DFT results

With HSE06 ΔSCF on r2SCAN+rVV10 geometries, we obtain for a C atom (in C7H14HfN3; bonded to H, 2 C and Hf; one of 5 alike) of the adsorbed product of the step O-Hf(C5H5)(NMe2)2* + N2H4 → O-Hf(C5H5)(NMe2)(NHNH2)* + HNMe2 (earlier: HfCp(NMe2)3 binds at O-H and loses NMe2 as HNMe2) on α-cristobalite SiO2(101) with 4.9 single silanols per nm² (coverage 0.61 per nm²) (remark: not checked against measurements; the product may have lower forms) a core-level C 1s binding-energy shift (relative to C bonded to H, 2 C and Hf in gaseous HfCp(NMe2)3) of 0.59 eV. Calculations on a C atom (bonded to 3 H and C; one of 2 alike) of intact adsorbed HNEt2 on clean α-Al$_2$O$_3$(0001) (0.73 nm⁻² coverage) with HSE06 ΔSCF on r2SCAN+rVV10 geometries (remark: not checked against measurements) yield a core-level C 1s binding-energy shift (relative to C bonded to 3 H and C in gaseous HNEt2) of -0.32 eV. Calculations on a C atom (bonded to H, 2 C and Mo; C-C 1.39 to 1.42 Å, C-Mo 2.40 Å; one of 5 alike) of intact adsorbed Mo(C6H6)2 on bare Ru(0001) (coverage 0.99 per nm²) with PBEsol ΔSCF on r2SCAN+rVV10 geometries (remark: not checked against measurements; partly dissociated, with a bond stretched by over 18%; at best metastable, as a reacted form is lower; a charge-transfer final state, so the main line may lie higher) yield a core-level C 1s binding-energy shift (relative to C bonded to H, 2 C and Mo in gaseous Mo(C6H6)2, after adding the adsorbate-free surface's work function) of -0.01 eV. With HSE06 ΔSCF on r2SCAN+rVV10 geometries, we obtain for a C atom (bonded to 3 H and C; 1.4 Å above the adsorbate-free surface's top heavy atom) of intact adsorbed ZnEt2 on fluorinated monoclinic HfO$_2$($\bar{1}$11) surface (18.3 F/nm²) (0.76 nm⁻² coverage) (remark: not checked against measurements; the surface is metastable, as it has a lower form; a bond of the surface opens) a core-level C 1s binding-energy shift (relative to C bonded to 3 H and C in gaseous ZnEt2) of -0.09 eV.